Simulation summary

According to LDA, tetragonal CoNi2Sb in P4/mmm, no. 123 has a DOS within ~0.4 eV of EF of 0.951 states/eV per atom.
According to r2SCAN+SOC, Nb incorporated on the Ti sublattice (NbTi) in hexagonal TiIrGe in P-62c, no. 190 (1-in-12 replacement) has a DOS within ~0.4 eV of EF of 0.365 states/eV per atom.
According to PBEsol, a neutral vacancy on the P sublattice (VP) (site 2 of 2) in hexagonal Ta5As2P3 in P-6m2, no. 187 (30-atom simulation cell) has a DOS within ~0.4 eV of EF of 0.306 states/eV per atom.
At the HSE06 level, W substituting for Hf (8-fold site) in Hf5In3 in P63/mcm (1 in 20) shows a DOS within ~0.4 eV of EF of 0.546 states/eV per atom.
According to r²SCAN, a neutral vacancy on the C sublattice (VC) (site 5 of 7) in monoclinic GeSi7C7Sn in Cm, no. 8 (48-atom simulation cell) has a DOS within ~0.4 eV of EF of 0.021 states/eV per atom.
According to N12, Sr4MnRe3Si4 in I-42m (remark: not the ground state) has a DOS within ~0.4 eV of EF of 0.760 states/eV per atom, a near-EF spin polarization of -2.98 %, a max. atomic spin moment ms of 2.641 Bohr magnetons and an enthalpy of mixing ΔH_mix from the P4/nmm end members SrMnSi and SrReSi of -9.217 meV per atom.
According to HSE06, a neutral N antisite on the B site (NB) in monoclinic Ga3BN2As2 in Cm, no. 8 (32-atom simulation cell) has a DOS within ~0.4 eV of EF of 0.054 states/eV per atom.
According to r2SCAN+rVV10, a neutral Sn antisite on the Rh site (SnRh) (site 1 of 3) in tetragonal Sr2Rh4AgSn3 in P-4m2, no. 115 (30-atom simulation cell) has a DOS within ~0.4 eV of EF of 0.499 states/eV per atom.
According to HSE06, B substituting for C (next to 3 Hf and 3 Zr) in Hf2Zr3C2N3 in R3m (1 in 8) has a DOS within ~0.4 eV of EF of 0.181 states/eV per atom.
According to HSE06, Ta incorporated on the Hf sublattice (TaHf) in orthorhombic HfCrSi in Pnma, no. 62 (1-in-8 replacement) has a DOS within ~0.4 eV of EF of 0.352 states/eV per atom.
According to r2SCAN+D3(BJ), O substituting for N in Ca3GaN in Pm-3m (1 in 7) (remark: doubtful: the average over energy may be far from the value at the Fermi level itself, and can even change the other way) has a DOS within ~0.4 eV of EF of 0.620 states/eV per atom.
At the PBEsol level, Mn incorporated on the Cu sublattice (MnCu) (next to 6 Cu and 6 Ir) in monoclinic Ir3PtCu4 in C2/m, no. 12 (1-in-16 replacement) shows a DOS within ~0.4 eV of EF of 1.054 states/eV per atom, a near-EF spin polarization of 3.63 % and a max. atomic spin moment ms of 3.033 Bohr magnetons.
At the rev-vdW-DF2 level, Na substituting for Li in LiWF6 in Fm-3m (1 in 4) (remark: doubtful: the average over energy may be far from the value at the Fermi level itself, and can even change the other way) shows a DOS within ~0.4 eV of EF of 1.017 states/eV per atom.
At the HSEsol level, S substituting for Se (site 4 of 8) in WTiMo2Se8 in Cm (1 in 16) shows a DOS within ~0.4 eV of EF of 0.209 states/eV per atom.
According to r²SCAN, Ir incorporated on the Si sublattice (IrSi) in trigonal TaSi2 in P3_212, no. 153 (1-in-18 replacement) has a DOS within ~0.4 eV of EF of 0.329 states/eV per atom.
According to r²SCAN, a neutral vacancy on the Sr sublattice (VSr) in hexagonal SrNi2Ge in P6_3/mmc, no. 194 (32-atom simulation cell) has a DOS within ~0.4 eV of EF of 0.584 states/eV per atom.
At the r²SCAN level, hexagonal CaPd3Au2 in P6/mmm, no. 191 shows a DOS within ~0.4 eV of EF of 0.511 states/eV per atom.
According to HSE06, Ge incorporated on the Al sublattice (GeAl) in tetragonal Ca2Zn3Ga4Al in P-4m2, no. 115 (1-in-4 replacement) has a DOS within ~0.4 eV of EF of 0.240 states/eV per atom.
At the HSE06 level, a neutral vacancy on the In sublattice (VIn) in monoclinic Ag5InSn in C2/c, no. 15 (28-atom simulation cell) shows a DOS within ~0.4 eV of EF of 0.242 states/eV per atom.
According to PBEsol, monoclinic Y6BSe3S2 in C2/m, no. 12 has a DOS within ~0.4 eV of EF of 0.340 states/eV per atom, a Hill shear modulus of 55.79 GPa, a polycrystalline Young's modulus (Hill) of 138.2 GPa, a ν_VRH of 0.239, a polycrystalline longitudinal sound velocity of 5.474 km s⁻¹ and a transverse elastic wave velocity in the polycrystal of 3.206 km s⁻¹.
According to HSEsol, Al incorporated on the Nb sublattice (AlNb) in A15 Nb3Pt (1-in-24 replacement) has a DOS within ~0.4 eV of EF of 0.715 states/eV per atom.
According to PBEsol, Cd incorporated on the Ga sublattice (CdGa) in monoclinic In2GaSb3 in C2/m, no. 12 (1-in-4 replacement) has a DOS within ~0.4 eV of EF of 0.390 states/eV per atom.
At the r2SCAN+SOC level, a neutral vacancy on the Ta sublattice (VTa) in orthorhombic TaSi3C4 in Amm2, no. 38 (32-atom simulation cell) shows a DOS within ~0.4 eV of EF of 0.083 states/eV per atom.
According to HSE12, Pd incorporated on the Mo sublattice (PdMo) in AlB2-type MoB2 (4.17% Pd substitution) has a DOS within ~0.4 eV of EF of 0.272 states/eV per atom.